## amorphous In-Zn-O with In:Zn = 1:5, Zn atom (bonded to 4 O; 3.86 Å from the defect) at an O vacancy with one H 4.0 Å away (charge -1; as H on metal; the missing O was bonded to 4 Zn; the metals nearest to the vacant site are In at 1.9 Å, Zn at 2.0 Å, Zn at 2.0 Å, Zn at 2.0 Å and In at 3.2 Å)
HSE06 on r2SCAN geometries results
remark: such values missed their lab check; a learned potential made the glass; it may ionize in a larger cell; metals trap two of the electrons, and in HSE06 such forms are almost never as stable as charge +1
zinc-67 quadrupolar coupling C_Q: -8.3 MHz

## amorphous In-Ga-Zn oxide (In:Ga:Zn = 1:1:4), Zn atom (bonded to 4 O; 3.24 Å from the defect) at interstitial H (charge -1; as H on metal; nearest metals In at 1.8 Å, In at 2.1 Å, Zn at 2.2 Å, Zn at 2.4 Å and Zn at 3.2 Å)
LAK on r2SCAN geometries results
remark: such values missed their lab check; a learned potential made the glass; usually not the lowest form at this charge
zinc-67 quadrupolar coupling C_Q: -17.5 MHz

## In-Ga-Zn oxide (amorphous, 5:1:3 metal atomic ratio), Zn atom (bonded to 4 O; 3.45 Å from the defect) at an O vacancy (charge +2; the missing O was bonded to 2 In and 2 Zn; nearest metals In at 2.1 Å, Zn at 2.2 Å, In at 2.6 Å, Zn at 2.8 Å and In at 3.4 Å)
LAK on r2SCAN geometries results
remark: such values missed their lab check; a learned potential made the glass
zinc-67 quadrupolar coupling C_Q: 31.2 MHz

## In-Ga-Zn oxide (amorphous, 1:3:6 metal atomic ratio), Zn atom (bonded to 4 O; 2.90 Å from the defect) at an O vacancy with one H 2.5 Å away (charge -1; as H on metal; the missing O was bonded to 1 Ga and 2 Zn; the metals nearest to the vacant site are Zn at 1.3 Å, Ga at 1.7 Å, Ga at 2.8 Å, Zn at 2.9 Å and Zn at 3.4 Å)
r2SCAN results
remark: such values missed their lab check; a learned potential made the glass; metals trap two of the electrons, and in HSE06 such forms are almost never as stable as charge +1
zinc-67 quadrupolar coupling C_Q: -20.1 MHz
electric-field-gradient (EFG) asymmetry η: 0.35

## In-Ga-Zn oxide (amorphous, 2:1:3 metal atomic ratio), Zn atom (bonded to 4 O at 1.91 to 2.07 Å), pristine, quenched model 3
r2SCAN with semicore states results
remark: such values missed their lab check; a learned potential made the glass; the sign means little, as η is near 1
zinc-67 quadrupolar coupling C_Q: 18.7 MHz

## InGaZnO4 (amorphous, low density, 4.75 g/cm³), Zn atom (bonded to 4 O; 2.66 Å from the defect) at interstitial H (charge -1; as a hydroxyl; nearest metals In at 2.5 Å, Zn at 2.7 Å, Zn at 2.7 Å, In at 3.6 Å and Ga at 3.6 Å)
HSE06 on r2SCAN geometries results
remark: such values missed their lab check; a learned potential made the glass; metals trap two of the electrons, and in HSE06 such forms are almost never as stable as charge +1
zinc-67 quadrupolar coupling C_Q: 12.9 MHz

## In-Ga-Zn oxide (amorphous, 1:3:2 metal atomic ratio), Zn atom (neighbours O at 1.91, 2.01, 2.07 and 2.08 Å; nearest metal Ga at 3.08 Å; 2.51 Å from the defect) at interstitial H (charge +1; as a hydroxyl; nearest metals Zn at 2.5 Å, Zn at 2.5 Å, In at 2.6 Å, In at 2.7 Å and In at 2.8 Å)
LAK on r2SCAN geometries results
remark: such values missed their lab check; a learned potential made the glass
zinc-67 quadrupolar coupling C_Q: -17.5 MHz
electric-field-gradient (EFG) asymmetry η: 0.76

## In-Ga-Zn oxide (amorphous, 3:2:1 metal atomic ratio), Zn atom (bonded to 4 O at 1.89 to 2.21 Å), pristine, quenched model 3
r2SCAN with semicore states results
remark: such values missed their lab check; a learned potential made the glass
zinc-67 quadrupolar coupling C_Q: 46.6 MHz

## amorphous In-Zn-O with In:Zn = 2:1, Zn atom (bonded to 4 O; 2.36 Å from the defect) at interstitial H (charge +1; as a hydroxyl; nearest metals Zn at 2.4 Å, In at 2.8 Å, In at 2.8 Å, In at 2.9 Å and In at 3.2 Å)
r2SCAN results
remark: such values missed their lab check; a learned potential made the glass
zinc-67 quadrupolar coupling C_Q: 26.0 MHz
electric-field-gradient (EFG) asymmetry η: 0.65

## amorphous Ga-Zn-O with Ga:Zn = 1:2, Zn atom (bonded to 4 O; 3.54 Å from the defect) at an O vacancy with one H 2.4 Å away (charge -1; as H on metal; the missing O was bonded to 1 Ga and 3 Zn; the metals nearest to the vacant site are Zn at 1.6 Å, Ga at 1.8 Å, Zn at 2.0 Å, Zn at 2.5 Å and Zn at 3.5 Å)
LAK on r2SCAN geometries results
remark: such values missed their lab check; a learned potential made the glass; metals trap two of the electrons, and in HSE06 such forms are almost never as stable as charge +1
zinc-67 quadrupolar coupling C_Q: -20.6 MHz

## amorphous Ga-Zn-O with Ga:Zn = 1:5, Zn atom (bonded to 3 O and 1 H; to 4 O without the defect; 1.72 Å from the defect) at an O vacancy holding one H (charge -1; as H on metal; the missing O was bonded to 2 Ga and 1 Zn; nearest metals Ga at 1.4 Å, Ga at 1.6 Å, Zn at 1.7 Å, Zn at 3.2 Å and Zn at 3.3 Å)
LAK on r2SCAN geometries results
remark: such values missed their lab check; a learned potential made the glass; it may ionize in a larger cell; metals trap two of the electrons, and in HSE06 such forms are almost never as stable as charge +1
zinc-67 quadrupolar coupling C_Q: 21.7 MHz

## amorphous In-Zn-O with In:Zn = 1:2, Zn atom (bonded to 4 O; 3.61 Å from the defect) at an O vacancy holding two H (charge 0; as two H on metals; the missing O was bonded to 1 In and 3 Zn; nearest metals Zn at 1.9 Å, Zn at 2.0 Å, In at 2.1 Å, Zn at 2.7 Å and Zn at 2.9 Å)
LAK on r2SCAN geometries results
remark: such values missed their lab check; a learned potential made the glass
zinc-67 quadrupolar coupling C_Q: -8.9 MHz

## In-Ga-Zn oxide (amorphous, 1:2:1 metal atomic ratio), Zn atom (neighbours O at 1.83, 1.86 and 1.90 Å; nearest metal Ga at 3.10 Å; 2.39 Å from the defect) at an O vacancy (charge +2; the missing O was bonded to 1 In, 1 Ga and 1 Zn; nearest metals Zn at 2.4 Å, Ga at 2.8 Å, In at 2.9 Å, Ga at 3.1 Å and Ga at 3.2 Å)
HSE06 on r2SCAN geometries results
remark: such values missed their lab check; a learned potential made the glass
zinc-67 quadrupolar coupling C_Q: 59.7 MHz
electric-field-gradient (EFG) asymmetry η: 0.30

## amorphous Ga-Zn-O with Ga:Zn = 5:1, Zn atom (bonded to 4 O and 1 H; to 6 O without the defect; 2.23 Å from the defect) at an O vacancy holding one H (charge -1; as H on metal; the missing O was bonded to 3 Ga and 1 Zn; nearest metals Ga at 1.6 Å, Ga at 1.7 Å, Ga at 2.3 Å, Zn at 2.6 Å and Ga at 3.4 Å)
HSE06 on r2SCAN geometries results
remark: such values missed their lab check; a learned potential made the glass; metals trap two of the electrons
zinc-67 quadrupolar coupling C_Q: 20.9 MHz

## amorphous In-Ga-Zn oxide (In:Ga:Zn = 2:3:1), Zn atom (bonded to 4 O at 1.89 to 2.02 Å) (the higher in coupling of 2 such), defect-free, quenched sample 6
LAK on r2SCAN geometries results
remark: such values missed their lab check; a learned potential made the glass
zinc-67 quadrupolar coupling C_Q: 21.4 MHz

## amorphous In-Zn oxide (In:Zn = 1:3), Zn atom (bonded to 4 O at 1.90 to 2.21 Å), defect-free, quenched sample 5
LAK on r2SCAN geometries results
remark: such values missed their lab check; a learned potential made the glass
zinc-67 quadrupolar coupling C_Q: -29.2 MHz

## amorphous Ga-Zn oxide (Ga:Zn = 1:1), Zn atom (bonded to 4 O at 1.89 to 2.05 Å) (the lower in coupling of 2 such), defect-free, quenched sample 3
r2SCAN with semicore states results
remark: such values missed their lab check; a learned potential made the glass
zinc-67 quadrupolar coupling C_Q: -23.2 MHz

## In-Ga-Zn oxide (amorphous, 1:1:2 metal atomic ratio), Zn atom (bonded to 4 O; 3.89 Å from the defect) at an O vacancy holding one H (charge +1; as H on metal; the missing O was bonded to 1 In and 2 Zn; nearest metals Zn at 1.9 Å, Zn at 1.9 Å, In at 2.8 Å, Ga at 3.2 Å and Ga at 3.4 Å)
HSE06 on r2SCAN geometries results
remark: such values missed their lab check; a learned potential made the glass
zinc-67 quadrupolar coupling C_Q: 31.3 MHz

## amorphous Ga-Zn oxide (Ga:Zn = 2:1), Zn atom (bonded to 4 O; 3.42 Å from the defect) at an O vacancy (charge 0; the missing O was bonded to 3 Ga; nearest metals Ga at 1.6 Å, Ga at 1.7 Å, Zn at 3.4 Å, Zn at 3.4 Å and Ga at 3.5 Å)
HSE06 on r2SCAN geometries results
remark: such values missed their lab check; a learned potential made the glass; includes a lasting rearrangement of the glass; the sign means little, as η is near 1
zinc-67 quadrupolar coupling C_Q: -12.7 MHz

## amorphous In-Zn-O with In:Zn = 1:1, Zn atom (bonded to 5 O; to 4 O without the defect; 3.57 Å from the defect) at an O vacancy with one H 2.0 Å away (charge -1; as H on metal; the missing O was bonded to 3 In and 1 Zn; the metals nearest to the vacant site are Zn at 1.5 Å, In at 2.0 Å, In at 2.3 Å, In at 2.8 Å and In at 3.0 Å)
r2SCAN results
remark: such values missed their lab check; a learned potential made the glass; it may ionize in a larger cell; metals trap two of the electrons, and in HSE06 such forms are almost never as stable as charge +1
zinc-67 quadrupolar coupling C_Q: -7.7 MHz
electric-field-gradient (EFG) asymmetry η: 0.80

## In-Ga-Zn oxide (amorphous, 4:1:1 metal atomic ratio), Zn atom (bonded to 4 O; 2.79 Å from the defect) at interstitial H (charge +1; as a hydroxyl; nearest metals In at 2.7 Å, Zn at 2.7 Å, Zn at 2.8 Å, In at 2.8 Å and In at 2.9 Å)
HSE06 on r2SCAN geometries results
remark: such values missed their lab check; a learned potential made the glass
zinc-67 quadrupolar coupling C_Q: 19.8 MHz

## amorphous In-Zn-O with In:Zn = 5:1, Zn atom (bonded to 4 O; 2.30 Å from the defect) at interstitial H (charge +1; as a hydroxyl; nearest metals Zn at 2.3 Å, In at 2.4 Å, In at 2.4 Å, In at 2.6 Å and In at 3.7 Å)
HSE06 on r2SCAN geometries results
remark: such values missed their lab check; a learned potential made the glass
zinc-67 quadrupolar coupling C_Q: 26.7 MHz

## In-Ga-Zn oxide (amorphous, 3:1:1 metal atomic ratio), Zn atom (bonded to 5 O at 2.03 to 2.22 Å), pristine, quenched model 6
r2SCAN with semicore states results
remark: such values missed their lab check; a learned potential made the glass
zinc-67 quadrupolar coupling C_Q: 16.7 MHz